Relaxed structures from a DFT study of these cases:
- B on Si's site with added H near the interface of SiO2 on Si(001) (model 3)
- B on Si's site near the interface of SiO2 on Si(001) (model 3)

They can include metastable forms and reference structures, such as a clean host or a free molecule. Learned potentials proposed many of the starting structures, and made any amorphous part.

A periodic cell (BH6O69Si132, charge +1), relaxed in HSE06:
208
Lattice="10.8886 0 0 0 10.8886 0 0.5359 0.1607 30.0152" pbc="T T T"
O 2.839 8.171 0.196
O 8.339 2.69 0.296
Si 4.434 4.104 0.634
Si 1.685 7.077 0.628
Si 1.312 1.256 0.726
Si 3.959 9.293 0.654
Si 7.268 1.544 0.794
Si 7.488 7.357 0.809
Si 9.173 9.09 0.767
Si 9.457 3.757 0.864
Si 2.858 5.397 1.879
Si 8.348 5.497 2.017
Si 0.118 8.188 2
Si 5.609 8.187 1.978
Si 2.845 10.893 2.003
Si 5.692 2.757 2.078
Si 8.324 10.826 2.127
Si 0.078 2.591 2.197
Si 4.248 1.366 3.346
Si 1.521 4.066 3.338
Si 4.249 6.746 3.292
Si 6.999 4.142 3.431
Si 9.744 6.773 3.406
Si 1.48 9.543 3.379
Si 6.868 9.547 3.435
Si 9.657 1.25 3.539
Si 2.883 2.718 4.721
Si 2.882 8.131 4.675
Si 8.308 8.147 4.723
Si 5.558 0.025 4.789
Si 8.318 2.714 4.793
Si 0.197 5.41 4.761
Si 5.582 5.452 4.765
Si 0.17 10.826 4.85
Si 1.525 1.365 6.114
Si 6.937 1.37 6.138
Si 4.224 4.079 6.107
Si 9.708 4.063 6.118
Si 1.543 6.794 6.092
Si 6.949 6.816 6.112
Si 4.198 9.509 6.086
Si 9.65 9.479 6.138
Si 0.167 2.703 7.5
Si 5.592 2.727 7.489
Si 2.88 5.435 7.491
Si 8.323 5.423 7.453
Si 0.158 8.121 7.465
Si 5.583 8.182 7.474
Si 2.866 10.872 7.469
Si 8.307 10.873 7.491
Si 4.211 1.371 8.812
Si 9.659 1.361 8.845
Si 6.957 4.093 8.83
Si 4.229 6.821 8.84
Si 9.672 6.777 8.814
Si 1.481 9.525 8.809
Si 1.511 4.076 8.853
Si 6.919 9.547 8.857
Si 5.572 0.059 10.213
Si 2.913 2.728 10.214
Si 8.303 2.719 10.227
Si 11.011 5.407 10.205
Si 5.611 5.451 10.196
Si 8.295 8.119 10.161
Si 2.848 8.182 10.188
Si 11.028 10.868 10.189
Si 1.51 1.368 11.513
Si 1.484 6.788 11.514
Si 9.614 9.507 11.49
Si 4.179 9.6 11.528
Si 6.854 1.472 11.609
Si 4.291 4.093 11.578
Si 9.608 4.118 11.601
Si 6.971 6.777 11.577
Si 10.932 8.083 12.83
Si 5.576 8.209 12.807
Si 8.212 10.854 12.806
Si 2.869 0.071 12.946
Si 11.053 2.71 12.857
Si 2.915 5.471 12.869
Si 5.707 2.95 13.133
Si 8.169 5.315 13.078
Si 9.514 1.406 14.059
Si 1.408 9.473 14.093
Si 1.536 4.109 14.186
Si 4.293 6.872 14.202
Si 6.848 9.547 14.237
B 6.943 4.192 14.309
Si 9.594 6.782 14.301
Si 4.219 1.497 14.358
Si 10.835 10.791 15.332
Si 8.193 2.86 15.357
Si 5.867 5.587 15.463
Si 2.819 8.205 15.479
Si 11.069 5.415 15.553
Si 8.194 8.181 15.616
Si 5.544 10.932 15.647
Si 2.989 3.005 15.736
O 1.005 0.878 16.105
Si 9.998 3.666 16.663
Si 7.236 1.246 16.82
Si 4.228 4.668 16.803
Si 1.774 6.598 16.833
Si 3.987 9.65 16.872
Si 9.336 9.787 16.855
Si 0.726 2.047 17.197
O 2.232 2.676 17.197
Si 6.845 7.055 17.193
O 8.332 0.114 17.309
O 3.047 5.687 17.322
H 3.067 10.574 17.589
H 9.621 4.078 18.027
O 6.724 2.053 18.139
O 5.007 4.076 18.096
O 1.036 7.241 18.127
O 9.961 9.04 18.167
Si 5.348 8.506 18.354
O 11.114 1.304 18.535
Si 6.285 3.438 18.845
O 7.538 4.471 18.898
O 9.523 6.49 18.896
Si 10.589 7.719 18.892
Si 7.964 6.036 19.111
O 5.991 9.776 19.198
O 4.748 7.498 19.505
Si 10.88 1.267 20.13
O 5.796 3.128 20.331
O 11.041 8.16 20.374
O 9.3 1.193 20.515
O 4.674 0.776 20.692
O 0.641 2.616 20.693
O 7.717 6.324 20.702
Si 5.65 10.381 20.674
O 0.677 10.794 20.693
O 3.233 2.919 21.021
Si 4.558 7.657 21.115
Si 4.706 2.316 21.196
Si 10.93 9.451 21.342
O 7.031 10.863 21.33
O 1.596 4.952 21.417
O 3.041 7.244 21.47
O 4.903 9.197 21.495
Si 8.58 0.232 21.614
Si 1.771 3.333 21.583
O 9.35 9.701 21.597
O 5.532 6.696 21.961
Si 7.018 6.105 22.157
Si 2.331 6.069 22.322
O 6.962 4.546 22.611
O 5.234 2.483 22.718
O 0.784 9.168 22.736
O 8.729 0.901 23.066
O 1.512 2.815 23.085
O 3.47 5.251 23.126
O 1.345 6.712 23.418
O 7.741 6.929 23.351
Si 6.2 3.471 23.565
H 1.958 3.229 23.827
Si 0.669 8.085 23.925
O 10.028 7.77 24.25
O 7.214 2.548 24.415
Si 8.087 1.192 24.506
O 5.32 4.299 24.643
Si 3.925 5.095 24.653
Si 8.601 7.214 24.691
O 7.177 10.805 24.963
O 1.372 8.659 25.244
O 2.742 4.206 25.329
O 4.088 6.539 25.341
O 9.319 1.441 25.524
O 8.77 5.825 25.525
O 7.949 8.354 25.651
O 5.439 8.814 25.762
Si 6.886 9.54 25.939
H 2.859 10.598 25.897
O 0.773 2.668 26.185
Si 4.544 7.635 26.437
Si 2.151 9.429 26.427
Si 10.162 2.224 26.646
Si 2.049 3.55 26.628
O 9.376 3.607 26.995
Si 8.995 5.187 26.993
O 3.23 8.362 27.045
O 3.147 2.61 27.347
O 5.335 4.125 27.437
O 6.94 10.152 27.451
O 1.643 4.746 27.626
O 5.389 6.811 27.563
O 1.094 9.936 27.552
O 10.206 6.01 27.723
O 5.391 1.422 27.781
O 7.624 5.375 27.824
O 10.349 1.166 27.874
Si 4.595 2.804 28.025
Si 6.044 5.432 28.105
Si 6.173 0.204 28.516
Si 0.595 5.503 28.581
Si 11.036 10.755 28.569
O 9.944 9.732 29.216
O 1.402 6.691 29.329
O 5.127 10.171 29.346
H 7.743 7.261 29.396
O 7.231 0.9 29.518
O 4.432 3.111 29.613
O 10.921 4.443 29.657
O 5.802 5.337 29.717
H 2.417 2.366 29.787
O 0.981 0.34 29.871

A periodic cell (BH7O69Si132, charge -2), relaxed in r2SCAN:
209
Lattice="10.8886 0 0 0 10.8886 0 0.5359 0.1607 30.0152" pbc="T T T"
O 2.816 8.193 0.145
O 8.323 2.704 0.239
Si 4.41 4.108 0.643
Si 1.664 7.1 0.616
Si 3.935 9.314 0.635
Si 1.297 1.29 0.724
Si 7.253 1.564 0.781
Si 9.434 3.774 0.841
Si 7.461 7.381 0.78
Si 9.151 9.104 0.757
Si 2.826 5.41 1.856
Si 2.835 0.034 1.981
Si 8.329 5.519 1.981
Si 0.101 8.207 1.982
Si 5.582 8.212 1.953
Si 5.683 2.773 2.066
Si 8.304 10.848 2.106
Si 0.044 2.615 2.182
Si 4.234 1.389 3.339
Si 1.492 4.086 3.332
Si 4.226 6.765 3.278
Si 6.988 4.164 3.417
Si 9.721 6.791 3.392
Si 1.463 9.569 3.365
Si 6.845 9.57 3.421
Si 9.633 1.269 3.534
Si 2.864 2.743 4.706
Si 5.56 5.471 4.742
Si 2.859 8.156 4.66
Si 8.283 8.17 4.706
Si 5.538 0.046 4.779
Si 8.298 2.739 4.783
Si 0.168 5.433 4.755
Si 0.149 10.851 4.834
Si 1.511 1.384 6.105
Si 6.918 1.394 6.137
Si 4.207 4.101 6.103
Si 9.687 4.079 6.125
Si 1.524 6.815 6.091
Si 6.932 6.829 6.099
Si 4.184 9.526 6.085
Si 9.632 9.498 6.13
Si 0.159 2.725 7.489
Si 5.566 2.755 7.48
Si 8.296 5.447 7.451
Si 2.859 5.462 7.486
Si 11.019 8.146 7.46
Si 5.563 8.188 7.46
Si 2.845 10.897 7.461
Si 8.288 10.895 7.482
Si 4.196 1.39 8.812
Si 9.664 1.369 8.839
Si 6.939 4.109 8.84
Si 9.666 6.787 8.822
Si 1.475 9.532 8.815
Si 6.912 9.54 8.845
Si 1.513 4.08 8.861
Si 4.234 6.818 8.853
Si 5.557 0.065 10.169
Si 8.298 2.736 10.193
Si 2.921 2.768 10.23
Si 5.574 5.44 10.226
Si 11 5.419 10.202
Si 8.282 8.133 10.167
Si 2.843 8.194 10.189
Si 11.018 10.882 10.192
Si 1.522 1.375 11.513
Si 6.877 1.436 11.549
Si 1.502 6.775 11.528
Si 9.622 9.502 11.516
Si 4.194 9.606 11.533
Si 9.619 4.105 11.607
Si 6.969 6.77 11.588
Si 4.353 4.026 11.667
Si 10.946 8.079 12.832
Si 5.579 8.222 12.813
Si 8.213 10.876 12.813
Si 11.053 2.717 12.858
Si 2.935 5.453 12.862
Si 2.855 0.074 12.951
Si 8.173 5.33 13.081
Si 5.888 2.752 13.3
Si 9.563 1.376 14.085
H 6.832 1.663 14.095
Si 1.431 9.449 14.107
Si 1.558 4.089 14.202
Si 4.313 6.861 14.204
Si 6.865 9.555 14.246
Si 9.626 6.769 14.313
Si 4.186 1.454 14.402
B 6.998 4.219 14.357
Si 8.187 2.819 15.369
Si 10.872 10.775 15.353
Si 5.867 5.576 15.478
Si 2.831 8.179 15.487
Si 11.087 5.393 15.578
Si 8.236 8.199 15.623
Si 5.55 10.923 15.683
Si 3 2.996 15.756
O 1.052 0.864 16.129
Si 9.998 3.647 16.693
Si 4.255 4.638 16.79
Si 1.805 6.567 16.838
Si 7.263 1.222 16.852
Si 3.998 9.619 16.893
Si 9.38 9.783 16.857
Si 0.742 2.05 17.192
O 2.245 2.678 17.242
Si 6.868 7.059 17.166
O 8.367 0.096 17.369
O 3.081 5.666 17.36
H 3.081 10.51 17.664
O 5.019 4.035 18.113
H 9.718 4.05 18.091
O 6.765 2.007 18.217
O 1.076 7.21 18.163
O 9.986 9.028 18.205
Si 5.377 8.478 18.339
O 11.146 1.279 18.544
Si 6.308 3.419 18.848
O 7.556 4.459 18.934
O 9.544 6.464 18.928
Si 10.613 7.692 18.888
Si 7.965 6.04 19.074
O 6.017 9.748 19.228
O 4.783 7.472 19.526
Si 10.877 1.241 20.116
O 5.814 3.136 20.358
O 11.049 8.118 20.401
O 9.29 1.16 20.5
O 4.677 0.77 20.708
O 0.616 2.583 20.737
O 7.7 6.348 20.687
Si 5.65 10.366 20.677
O 0.669 10.773 20.716
O 3.23 2.908 21.018
Si 4.562 7.651 21.114
Si 4.714 2.317 21.188
Si 10.923 9.419 21.339
O 1.587 4.936 21.411
O 7.016 10.854 21.381
O 3.037 7.241 21.477
O 4.89 9.193 21.517
Si 8.577 0.211 21.607
Si 1.767 3.314 21.58
O 9.34 9.673 21.616
O 5.514 6.689 22.002
Si 7.015 6.113 22.132
Si 2.329 6.055 22.307
O 6.984 4.551 22.606
O 5.216 2.496 22.731
O 0.777 9.152 22.749
O 8.754 0.904 23.056
O 1.534 2.82 23.103
O 3.47 5.231 23.113
O 7.741 6.942 23.335
O 1.344 6.684 23.424
Si 6.207 3.482 23.552
H 2.013 3.242 23.822
Si 0.672 8.062 23.927
O 10.033 7.748 24.276
O 7.221 2.552 24.406
Si 8.095 1.193 24.487
O 5.344 4.327 24.64
Si 3.935 5.103 24.64
Si 8.588 7.207 24.682
O 7.179 10.803 24.936
O 1.385 8.633 25.246
O 2.761 4.207 25.325
O 4.073 6.557 25.321
O 9.321 1.435 25.518
O 8.731 5.808 25.508
O 7.942 8.35 25.648
O 5.431 8.828 25.736
Si 6.883 9.547 25.925
H 2.855 10.59 25.881
O 0.766 2.686 26.165
Si 4.544 7.645 26.423
Si 2.149 9.426 26.427
Si 10.16 2.229 26.64
Si 2.046 3.561 26.621
O 9.361 3.606 26.979
Si 8.979 5.187 26.983
O 3.236 8.37 27.05
O 3.133 2.606 27.337
O 5.306 4.14 27.413
O 6.939 10.162 27.431
O 5.402 6.822 27.535
O 1.083 9.944 27.533
O 1.642 4.773 27.601
O 5.388 1.431 27.733
O 10.199 6.023 27.679
O 7.612 5.362 27.821
O 10.354 1.18 27.866
Si 4.586 2.807 28.015
Si 6.03 5.434 28.102
Si 6.161 0.216 28.499
Si 0.583 5.523 28.565
Si 11.032 10.762 28.571
O 9.929 9.744 29.189
O 1.378 6.723 29.294
O 5.097 10.181 29.298
H 7.714 7.306 29.359
O 7.219 0.919 29.486
O 4.437 3.103 29.598
O 10.899 4.442 29.608
O 5.774 5.345 29.703
H 2.361 2.405 29.761
O 0.993 0.346 29.854

A periodic cell (BH7O69Si132, charge -1, net moment 1 μB), relaxed in r2SCAN:
209
Lattice="10.8886 0 0 0 10.8886 0 0.5359 0.1607 30.0152" pbc="T T T"
O 2.806 8.207 0.145
O 8.313 2.717 0.24
Si 4.401 4.117 0.635
Si 1.652 7.114 0.605
Si 3.929 9.327 0.625
Si 1.288 1.308 0.717
Si 7.245 1.574 0.776
Si 9.424 3.791 0.833
Si 7.45 7.397 0.773
Si 9.143 9.117 0.751
Si 2.816 5.424 1.847
Si 5.573 8.228 1.948
Si 2.829 0.052 1.971
Si 8.318 5.536 1.975
Si 0.091 8.222 1.976
Si 5.674 2.787 2.063
Si 8.298 10.862 2.103
Si 10.925 2.634 2.176
Si 4.222 1.406 3.337
Si 1.481 4.104 3.326
Si 4.213 6.782 3.268
Si 6.975 4.187 3.412
Si 9.708 6.809 3.386
Si 1.452 9.589 3.354
Si 6.835 9.587 3.417
Si 9.624 1.289 3.528
Si 2.848 8.175 4.647
Si 2.85 2.761 4.702
Si 0.157 5.453 4.746
Si 5.547 5.496 4.738
Si 8.273 8.189 4.702
Si 5.528 0.065 4.775
Si 8.287 2.762 4.771
Si 0.14 10.87 4.828
Si 1.498 1.401 6.107
Si 6.909 1.419 6.125
Si 4.196 4.122 6.094
Si 9.674 4.1 6.114
Si 1.511 6.838 6.078
Si 6.92 6.854 6.101
Si 4.169 9.544 6.075
Si 9.623 9.519 6.125
Si 8.287 5.468 7.443
Si 0.133 2.742 7.483
Si 5.556 2.779 7.469
Si 2.844 5.483 7.471
Si 5.553 8.226 7.461
Si 11.01 8.167 7.452
Si 2.835 10.911 7.458
Si 8.28 10.926 7.468
Si 4.194 1.407 8.8
Si 9.647 1.385 8.848
Si 1.48 4.112 8.841
Si 6.935 4.123 8.832
Si 9.652 6.812 8.813
Si 4.209 6.851 8.833
Si 1.464 9.549 8.815
Si 6.899 9.598 8.842
Si 8.272 8.182 10.137
Si 5.546 0.111 10.198
Si 2.869 2.762 10.185
Si 8.285 2.755 10.21
Si 10.979 5.444 10.198
Si 5.581 5.493 10.185
Si 2.83 8.211 10.19
Si 11.011 10.899 10.199
Si 1.518 1.382 11.53
Si 1.475 6.797 11.527
Si 9.611 9.519 11.513
Si 4.182 9.629 11.528
Si 6.859 1.491 11.61
Si 4.249 4.116 11.554
Si 9.61 4.123 11.607
Si 6.959 6.834 11.551
Si 5.565 8.253 12.811
Si 8.198 10.877 12.817
Si 11.048 2.735 12.862
Si 2.889 5.478 12.888
Si 10.932 8.092 12.852
Si 2.866 0.077 12.967
Si 8.153 5.397 13.007
Si 5.658 2.993 13.071
Si 9.639 1.291 14.066
B 6.766 4.409 14.138
Si 1.431 9.446 14.136
Si 1.571 4.053 14.24
Si 4.258 6.924 14.193
Si 9.621 6.745 14.318
Si 6.894 9.534 14.263
Si 4.279 1.48 14.353
H 7.48 3.674 14.958
Si 5.796 5.676 15.433
Si 10.883 10.739 15.399
Si 2.813 8.202 15.518
Si 11.111 5.393 15.6
Si 8.266 8.173 15.64
Si 8.582 2.513 15.684
Si 3.081 2.957 15.749
Si 5.607 10.932 15.677
O 1.078 0.865 16.104
Si 4.28 4.636 16.762
Si 10.22 3.642 16.867
Si 1.833 6.556 16.878
Si 4.023 9.645 16.875
Si 9.412 9.712 16.92
Si 7.311 1.079 16.993
Si 6.879 7.045 17.169
Si 0.902 1.983 17.26
O 2.436 2.533 17.257
O 3.095 5.624 17.365
O 8.316 10.781 17.542
H 3.138 10.556 17.655
O 5.098 4.016 18.037
H 9.809 3.992 18.24
O 1.126 7.126 18.239
O 10.077 8.954 18.221
O 6.772 1.945 18.277
Si 5.386 8.48 18.331
O 0.385 1.176 18.572
Si 6.331 3.392 18.851
O 7.6 4.411 18.914
O 9.564 6.415 18.932
Si 10.656 7.623 18.945
Si 7.983 5.998 19.079
O 6.018 9.745 19.215
O 4.75 7.482 19.494
Si 10.931 1.175 20.14
O 5.788 3.166 20.347
O 9.333 1.091 20.47
O 11.057 8.058 20.458
O 4.711 0.77 20.698
O 0.63 2.542 20.744
O 7.701 6.318 20.676
Si 5.663 10.354 20.676
O 0.71 10.714 20.763
O 3.229 2.878 21.027
Si 4.546 7.641 21.094
Si 4.721 2.313 21.194
O 1.591 4.91 21.413
Si 10.946 9.371 21.393
O 7.044 10.814 21.364
O 3.027 7.222 21.465
O 4.886 9.181 21.498
Si 8.603 0.179 21.604
Si 1.77 3.29 21.595
O 9.364 9.64 21.653
O 5.508 6.672 21.956
Si 7.005 6.098 22.125
Si 2.337 6.03 22.309
O 6.982 4.54 22.598
O 5.235 2.482 22.728
O 0.801 9.113 22.799
O 8.762 0.913 23.032
O 1.531 2.802 23.116
O 3.492 5.215 23.102
O 7.708 6.938 23.331
O 1.361 6.642 23.44
Si 6.217 3.473 23.557
H 1.996 3.231 23.841
Si 0.67 8.004 23.96
O 10.022 7.681 24.246
O 7.238 2.548 24.403
Si 8.113 1.189 24.474
O 5.351 4.314 24.642
Si 3.946 5.098 24.637
Si 8.568 7.186 24.677
O 7.2 10.797 24.92
O 2.765 4.213 25.323
O 4.089 6.557 25.307
O 1.34 8.551 25.31
O 9.344 1.429 25.498
O 8.688 5.788 25.507
O 7.955 8.348 25.64
O 5.443 8.829 25.723
H 2.814 10.548 25.822
Si 6.895 9.547 25.915
O 0.77 2.698 26.161
Si 4.559 7.645 26.412
Si 2.139 9.397 26.431
Si 10.167 2.227 26.629
Si 2.051 3.568 26.621
O 9.355 3.594 26.974
Si 8.971 5.175 26.98
O 3.255 8.368 27.049
O 3.134 2.609 27.335
O 5.309 4.144 27.415
O 6.944 10.169 27.42
O 5.421 6.824 27.523
O 1.651 4.777 27.608
O 1.106 9.942 27.555
O 5.391 1.436 27.73
O 10.2 6.018 27.652
O 7.621 5.351 27.846
O 10.362 1.177 27.855
Si 4.587 2.81 28.012
Si 6.034 5.437 28.102
Si 6.163 0.219 28.489
Si 0.579 5.532 28.551
Si 11.037 10.765 28.57
O 9.926 9.752 29.186
O 1.364 6.738 29.287
O 5.099 10.184 29.29
H 7.7 7.322 29.353
O 7.216 0.921 29.487
O 4.434 3.104 29.598
O 10.887 4.462 29.603
O 5.762 5.358 29.704
H 2.348 2.424 29.751
O 0.979 0.358 29.864

A periodic cell (BH7O69Si132, charge -1, net moment 1 μB), relaxed in r2SCAN:
209
Lattice="10.8886 0 0 0 10.8886 0 0.5359 0.1607 30.0152" pbc="T T T"
O 2.822 8.169 0.145
O 8.331 2.682 0.238
Si 4.405 4.097 0.639
Si 1.667 7.08 0.61
Si 3.939 9.293 0.627
Si 1.296 1.261 0.721
Si 9.146 9.081 0.741
Si 7.254 1.546 0.772
Si 9.446 3.75 0.829
Si 7.463 7.353 0.765
Si 2.825 5.391 1.855
Si 5.586 8.184 1.94
Si 8.335 5.492 1.966
Si 0.098 8.185 1.967
Si 2.838 10.895 1.974
Si 5.683 2.752 2.054
Si 8.302 10.822 2.093
Si 0.053 2.593 2.176
Si 4.24 1.359 3.328
Si 1.499 4.058 3.326
Si 4.233 6.737 3.266
Si 6.998 4.132 3.403
Si 9.726 6.761 3.376
Si 1.466 9.537 3.352
Si 6.85 9.537 3.409
Si 9.64 1.236 3.517
Si 2.861 8.121 4.643
Si 2.868 2.708 4.695
Si 0.171 5.402 4.739
Si 5.569 5.436 4.723
Si 8.288 8.134 4.691
Si 8.306 2.701 4.766
Si 0.152 10.815 4.819
Si 5.542 10.899 4.766
Si 1.516 1.342 6.092
Si 6.928 1.351 6.118
Si 9.698 4.037 6.105
Si 4.221 4.062 6.081
Si 1.529 6.779 6.073
Si 6.942 6.784 6.083
Si 4.187 9.486 6.066
Si 9.64 9.457 6.112
Si 8.309 5.4 7.431
Si 0.136 8.106 7.443
Si 5.567 8.142 7.435
Si 2.849 10.851 7.443
Si 0.161 2.679 7.474
Si 5.576 2.713 7.457
Si 2.869 5.42 7.456
Si 8.294 10.847 7.462
Si 4.216 1.335 8.785
Si 9.666 1.318 8.824
Si 1.529 4.038 8.83
Si 6.955 4.056 8.818
Si 9.68 6.734 8.801
Si 4.226 6.784 8.827
Si 1.481 9.488 8.801
Si 6.923 9.48 8.818
Si 8.285 8.068 10.143
Si 5.558 10.877 10.14
Si 2.913 2.693 10.194
Si 8.306 2.683 10.185
Si 5.597 5.419 10.176
Si 11.032 5.375 10.171
Si 2.843 8.15 10.181
Si 11.025 10.834 10.178
Si 1.535 1.315 11.51
Si 6.883 1.342 11.518
Si 1.51 6.729 11.527
Si 9.634 9.428 11.477
Si 4.196 9.557 11.523
Si 4.313 4.033 11.577
Si 9.664 4.052 11.559
Si 6.973 6.713 11.58
Si 11.072 2.668 12.843
Si 10.935 8.019 12.84
Si 5.591 8.184 12.8
Si 8.23 10.787 12.77
Si 2.939 5.415 12.892
Si 5.741 2.785 13.013
Si 8.204 5.23 13.005
Si 2.865 10.905 12.956
Si 9.612 1.253 14.028
B 7.128 3.857 14.088
Si 1.412 9.399 14.123
Si 1.556 4.048 14.214
Si 4.256 6.916 14.208
Si 6.879 9.509 14.236
Si 4.246 1.445 14.344
Si 9.579 6.703 14.302
H 6.467 4.581 14.918
Si 8.29 2.687 15.285
Si 10.884 10.724 15.365
Si 2.792 8.162 15.531
Si 11.063 5.374 15.569
Si 8.254 8.186 15.625
Si 5.568 10.901 15.646
Si 3.056 2.998 15.742
Si 5.628 5.986 15.83
O 1.061 0.858 16.084
Si 10.007 3.596 16.647
Si 7.267 1.209 16.808
Si 4.153 4.677 16.931
Si 1.729 6.552 16.889
Si 3.987 9.643 16.874
Si 9.376 9.782 16.874
Si 0.775 2.021 17.176
O 2.29 2.627 17.21
Si 6.901 7.263 17.319
O 8.345 10.973 17.366
O 2.877 5.556 17.508
H 3.078 10.597 17.57
H 9.557 3.971 18.005
O 6.761 2.076 18.109
O 4.946 4.029 18.205
O 1.013 7.276 18.165
O 9.907 9.038 18.248
Si 5.375 8.639 18.418
O 11.157 1.263 18.523
Si 6.29 3.426 18.855
O 7.503 4.511 18.917
O 9.532 6.453 18.945
Si 10.562 7.715 18.931
Si 7.948 6.069 19.128
O 5.928 9.933 19.293
O 4.781 7.593 19.564
Si 10.892 1.274 20.106
O 5.879 3.055 20.367
O 11 8.148 20.434
O 9.306 1.23 20.506
O 0.667 2.628 20.663
O 7.713 6.363 20.732
O 0.66 10.801 20.718
Si 5.615 10.456 20.79
O 4.585 0.806 20.864
O 3.266 3.043 20.98
Si 4.704 2.377 21.234
Si 4.574 7.705 21.166
O 1.572 5.001 21.405
Si 10.891 9.465 21.362
O 7.002 10.979 21.419
Si 1.783 3.38 21.541
O 3.044 7.297 21.504
Si 8.575 0.3 21.625
O 4.941 9.225 21.614
O 9.31 9.746 21.619
O 5.515 6.699 22.01
Si 7.018 6.136 22.175
Si 2.322 6.103 22.319
O 7 4.574 22.638
O 5.18 2.59 22.773
O 0.745 9.199 22.767
O 1.547 2.838 23.045
O 8.766 0.983 23.074
O 3.456 5.266 23.121
O 1.334 6.73 23.428
O 7.738 6.977 23.364
Si 6.204 3.532 23.599
H 2.016 3.242 23.782
Si 0.665 8.104 23.945
O 10.033 7.779 24.306
O 7.191 2.57 24.446
Si 8.078 1.216 24.507
O 5.352 4.408 24.668
Si 3.914 5.131 24.652
Si 8.592 7.228 24.712
O 7.171 10.804 24.913
O 2.759 4.189 25.309
O 4.011 6.581 25.344
O 1.398 8.675 25.251
O 8.737 5.821 25.521
O 9.289 1.434 25.557
O 7.94 8.363 25.677
O 5.424 8.827 25.726
Si 6.871 9.557 25.917
H 2.859 10.632 25.903
O 0.75 2.676 26.152
Si 4.527 7.663 26.433
Si 2.155 9.463 26.439
Si 2.029 3.557 26.604
Si 10.15 2.233 26.657
O 9.362 3.616 26.995
Si 8.967 5.193 26.997
O 3.239 8.411 27.071
O 3.106 2.608 27.343
O 5.278 4.141 27.418
O 6.923 10.179 27.418
O 5.384 6.826 27.537
O 1.081 9.966 27.542
O 1.614 4.781 27.563
O 5.362 1.431 27.738
O 10.172 6.031 27.717
O 7.589 5.356 27.816
O 10.352 1.195 27.893
Si 4.56 2.806 28.017
Si 6.008 5.435 28.099
Si 6.145 0.218 28.493
Si 0.576 5.513 28.56
Si 11.018 10.763 28.579
O 9.913 9.731 29.177
O 1.385 6.703 29.292
H 7.713 7.28 29.345
O 5.096 10.17 29.298
O 7.21 0.915 29.478
O 4.416 3.097 29.603
O 10.92 4.416 29.605
H 2.358 2.357 29.739
O 5.76 5.342 29.704
O 0.96 0.317 29.888
